Simulation summary

Calculations on Rb2TlCrF6 (Fm-3m) with DFT-HSE06 yield a calculated least direct gap of 5.65 eV and a calculated band gap with spin-orbit coupling of 5.41 eV.

Calculations on TlAgBiBr5 (C2/c) with r2SCAN+rVV10 yield a calculated least direct gap of 2.54 eV and a calculated band gap with spin-orbit coupling of 1.83 eV.

With r2SCAN+U, we obtain for NaNpSn2Cl8 (P-1) a calculated least direct gap of 2.72 eV and a calculated band gap with spin-orbit coupling of 2.43 eV.

Calculations on Ba3In2TeO9 (P-3m1) with DFT-HSE06 yield a calculated least direct gap of 1.83 eV, a calculated band gap with spin-orbit coupling of 1.77 eV and a calculated least direct gap with spin-orbit coupling of 1.80 eV.

Calculations on CaCoTeO6 (C2) with DFT-HSE06 yield a calculated least direct gap of 2.87 eV and a calculated band gap with spin-orbit coupling of 2.86 eV.

Calculations on Ca2TeSe (R-3m) with DFT-HSE06 yield a calculated least direct gap of 3.29 eV, a calculated band gap with spin-orbit coupling of 2.03 eV and a calculated least direct gap with spin-orbit coupling of 3.17 eV.

With DFT-HSE06, we obtain for CsNa2LaCl6 (R3) a calculated least direct gap of 6.60 eV, a calculated band gap with spin-orbit coupling of 6.52 eV and a calculated least direct gap with spin-orbit coupling of 6.55 eV.

Calculations on C6H5O2N (P-1) with DFT-HSE06 yield a calculated least direct gap of 4.35 eV and a calculated band gap with spin-orbit coupling of 4.33 eV.

Calculations on SrCaCdBi2 (Cmc21) with r2SCAN+rVV10 yield a calculated least direct gap of 0.34 eV and a calculated band gap with spin-orbit coupling of 0.00 eV.

With DFT-HSE06, we obtain for NiFe2(PO4)2 (P21) a calculated least direct gap of 3.37 eV.

With r2SCAN+rVV10, we obtain for Tl3CeAc2Se6 (C2/m) a calculated least direct gap of 1.04 eV.

With DFT-HSE06, we obtain for Zn(O2)Cl2 (P-1) a calculated least direct gap of 4.99 eV.